{"formula": "α-cristobalite SiO2(101) with 4.9 single silanols per nm²", "case": "band of the Si-O stretch of O bonded to Mo and Si (mixed with the Mo-O stretch of O bonded to Mo and Si; one mode per cell) at the reacting site after the step O-MoCl4* + H2S → O-MoCl3(SH)* + HCl (earlier: MoCl5 binds at O-H and loses Cl as HCl), 1.6 nm² cell", "xc": "r2SCAN+rVV10", "remark": "the product may have lower forms", "average length of the stretching bonds [Å]": 1.664, "longitudinal interatomic force constant (Cartesian IFC) of the bond [eV/Å²]": 15.5, "participation of the named motion in the band [%]": 50}